## tetragonal ordered BeGe0.5Si0.5N2 (space group I-4, #82), positive charge carriers (holes)
r2SCAN + spin-orbit coupling results
thermoelectric power (TEP) at 300 K with doping of 1e+18 per cubic centimetre: 629 μV/K
thermoelectric power (TEP) at 300 K with doping of 1e+19 per cubic centimetre: 432 μV/K
thermoelectric power (TEP) at 300 K with doping of 1e+20 per cubic centimetre: 244 μV/K
thermoelectric power (TEP) at 300 K with doping of 1e+21 per cubic centimetre: 104 μV/K

## tetragonal Pr3Si6N11 (space group P4bm, #100)
r²SCAN results
maximum phonon frequency: 1181 cm^-1
frequency of the highest longitudinal optical (LO) mode at the Γ point: 1181 cm^-1
average phonon frequency ⟨ω⟩: 513 cm^-1
Debye temp. (from avg. phonon frequency): 985 K
max. phononic bandgap width: 99 cm^-1
zero-point energy: 95.5 meV atom⁻¹

## tetragonal ordered PbZr0.25Ti0.75O3 (space group I4mm, #107)
r²SCAN results
Froehlich coupling parameter of the electron polaron: 2.88
conduction-band polaron binding energy: 179 meV
Fröhlich polaron coupling constant for holes: 1.84
hole polaron binding energy: 114 meV
polaron mass for holes: 0.85 m₀
effective LO phonon energy ħω_LO: 61 meV

## orthorhombic MgCuP (space group Pnma, #62)
HSE06 + spin-orbit coupling results
electrical conductivity per relaxation time σ/τ of the undoped material at 300 K: 0.00018 ×10¹⁸ per Ω m s
electrical conductivity per relaxation time σ/τ of the undoped material at 600 K: 0.057 ×10¹⁸ per Ω m s
electrical conductivity per relaxation time σ/τ of the undoped material at 900 K: 0.49 ×10¹⁸ per Ω m s